Relaxed structures from a DFT study of these cases:
- an inhibitor layer of CF3C2H4SH (bound by CF3C2H4SH → C3H4SF3* + ½ H2) on bare Cu(111)
- a full inhibitor layer of CF3C2H4SH (bound by CF3C2H4SH → C3H4SF3* + ½ H2) on bare Cu(111)

They can include metastable forms and reference structures, such as a clean host or a free molecule. Learned potentials proposed many of the starting structures, and made any amorphous part.

A slab (C24Cu108F24H32S8), relaxed in r2SCAN+rVV10 with the first 54 atoms held:
196
Lattice="13.0813 0 0 -6.5407 11.3288 0 0 0 25" pbc="T T F"
Cu 2.907 0 6
Cu 7.267 0 6
Cu 11.628 0 6
Cu 0.727 1.259 6
Cu 5.087 1.259 6
Cu 9.448 1.259 6
Cu -1.454 2.518 6
Cu 2.907 2.518 6
Cu 7.267 2.518 6
Cu 0.727 3.776 6
Cu 5.087 3.776 6
Cu 9.448 3.776 6
Cu -1.454 5.035 6
Cu 2.907 5.035 6
Cu 7.267 5.035 6
Cu -3.634 6.294 6
Cu 0.727 6.294 6
Cu 5.087 6.294 6
Cu -1.454 7.553 6
Cu 2.907 7.553 6
Cu 7.267 7.553 6
Cu -3.634 8.811 6
Cu 0.727 8.811 6
Cu 5.087 8.811 6
Cu -5.814 10.07 6
Cu -1.453 10.07 6
Cu 2.907 10.07 6
Cu 1.454 0 8.056
Cu 5.814 0 8.056
Cu 10.174 0 8.056
Cu -0.727 1.259 8.056
Cu 3.634 1.259 8.056
Cu 7.994 1.259 8.056
Cu 1.454 2.518 8.056
Cu 5.814 2.518 8.056
Cu 10.174 2.518 8.056
Cu -0.727 3.776 8.056
Cu 3.634 3.776 8.056
Cu 7.994 3.776 8.056
Cu -2.907 5.035 8.056
Cu 1.454 5.035 8.056
Cu 5.814 5.035 8.056
Cu -0.727 6.294 8.056
Cu 3.634 6.294 8.056
Cu 7.994 6.294 8.056
Cu -2.907 7.553 8.056
Cu 1.454 7.553 8.056
Cu 5.814 7.553 8.056
Cu -5.087 8.811 8.056
Cu -0.727 8.811 8.056
Cu 3.634 8.811 8.056
Cu -2.907 10.07 8.056
Cu 1.454 10.07 8.056
Cu 5.814 10.07 8.056
Cu 2.175 1.235 10.1
Cu 6.532 1.24 10.101
Cu 10.906 1.23 10.093
Cu 0.005 2.507 10.108
Cu 4.338 2.508 10.139
Cu 8.684 2.506 10.096
Cu -2.176 3.782 10.09
Cu 2.173 3.777 10.099
Cu 6.531 3.774 10.099
Cu -0.004 5.022 10.102
Cu 4.355 5.016 10.095
Cu 8.712 5.022 10.079
Cu -2.191 6.284 10.143
Cu 2.169 6.29 10.134
Cu 6.529 6.278 10.138
Cu 4.36 7.55 10.094
Cu 8.722 7.543 10.099
Cu 0 7.555 10.094
Cu -2.178 8.792 10.095
Cu 2.182 8.799 10.1
Cu 6.541 8.789 10.094
Cu -4.371 10.054 10.132
Cu -0.012 10.066 10.138
Cu 4.351 10.059 10.143
Cu -2.186 11.326 10.094
Cu 2.17 11.32 10.078
Cu 6.536 11.319 10.101
Cu 2.913 0.04 12.147
Cu 0.719 1.202 12.144
Cu 5.092 1.209 12.146
Cu 9.464 1.29 12.099
Cu 11.616 2.508 12.103
Cu 9.465 3.727 12.098
Cu 0.719 3.815 12.147
Cu 5.091 3.813 12.149
Cu 2.909 4.979 12.143
Cu 0.736 6.288 12.142
Cu 5.099 6.287 12.145
Cu -1.446 7.585 12.146
Cu 2.916 7.614 12.148
Cu 7.277 7.586 12.144
Cu -3.623 8.731 12.143
Cu 0.735 8.761 12.145
Cu 5.095 8.764 12.142
Cu -5.802 10.061 12.141
Cu -1.442 10.064 12.146
Cu 7.293 0.059 12.154
Cu 11.601 0.08 12.192
Cu 2.893 2.51 12.162
Cu 7.3 2.51 12.165
Cu -1.481 4.936 12.186
Cu 7.294 4.959 12.153
Cu 9.453 6.24 12.157
Cu 2.913 10.107 12.155
S 1.328 2.508 13.924
S 5.782 2.513 13.908
S -0.748 6.27 13.897
S 3.587 6.3 13.897
S 7.917 6.28 13.914
S -2.958 10.045 13.897
S 1.385 10.07 13.911
S 5.804 10.074 13.9
H 3.117 1.633 15.288
H 7.549 1.644 15.306
H 3.114 3.406 15.275
H 7.538 3.422 15.293
H 1 5.359 15.28
H 9.685 5.369 15.282
H 5.331 5.456 15.323
H -3.379 7.142 15.279
H 5.321 7.229 15.287
H -1.208 9.161 15.296
H 3.167 9.226 15.293
H -1.222 10.934 15.306
H -5.545 11.023 15.273
H 3.149 10.999 15.271
C 2.484 2.519 15.369
C 6.915 2.53 15.378
C 0.346 6.225 15.392
C 4.693 6.34 15.381
C 9.064 6.261 15.368
H 0.953 7.132 15.356
H 7.509 9.252 15.375
C -1.847 10.042 15.379
C 2.528 10.108 15.368
C 6.892 10.152 15.398
H 5.395 1.656 16.638
C 1.639 2.526 16.63
C 6.041 2.533 16.619
H 5.397 3.411 16.635
H 7.545 5.41 16.643
C -0.527 6.157 16.632
C 8.22 6.263 16.628
C 3.827 6.36 16.625
H -1.237 6.983 16.649
H 3.194 7.246 16.647
C -2.712 10.027 16.624
C 1.681 10.123 16.626
C 6.017 10.228 16.635
H 1.011 10.98 16.631
H 0.994 1.65 16.666
H 0.999 3.406 16.659
H -1.103 5.23 16.658
H 3.174 5.488 16.662
H 7.612 7.164 16.694
H -3.344 9.141 16.651
H 1.068 9.226 16.7
H 5.305 9.403 16.655
H -3.365 10.899 16.658
H 5.443 11.156 16.655
C 2.456 2.529 17.899
C 6.813 2.533 17.914
F 9.843 5.103 17.909
C 0.248 6.233 17.925
C 9.041 6.19 17.89
C 4.626 6.363 17.904
C -1.911 10.029 17.902
C 2.501 10.203 17.889
C 6.79 10.155 17.93
F 3.304 11.289 17.902
F 3.268 1.452 17.979
F 7.618 1.456 18.021
F 3.269 3.607 17.973
F 7.621 3.607 18.02
F 5.424 5.276 18.004
F -3.222 7.264 18.013
F 1.052 7.32 17.976
F 5.452 7.432 17.975
F -1.087 8.959 17.976
F 3.318 9.128 18.018
F 7.59 9.068 17.987
F -1.111 11.115 17.996
F 1.062 5.164 18.086
F -5.476 11.223 18.088
F 1.681 2.532 18.984
F 5.996 2.534 18.969
F 8.274 6.155 18.979
F -0.56 6.277 18.983
F 3.84 6.385 18.979
F -2.695 10.012 18.978
F 5.979 10.118 18.986
F 1.734 10.245 18.977
